Mo6GaSb [Pm-3] by PW91 → density of states within about 0.4 eV of the Fermi level 0.554 states/eV per atom
NbMoC2 [P-3m1], neutral carbon self-interstitial, 36 atoms/cell by DFT-LDA → density of states within about 0.4 eV of the Fermi level 0.525 states/eV per atom
AuSb2 [Pa-3], As substituting for Sb, 1 in 16 by DFT (PBE) → density of states within about 0.4 eV of the Fermi level 0.436 states/eV per atom
6R-CaSi2 [R-3m], strontium substitutional on calcium, 1 out of 8 by SCAN → density of states within about 0.4 eV of the Fermi level 0.144 states/eV per atom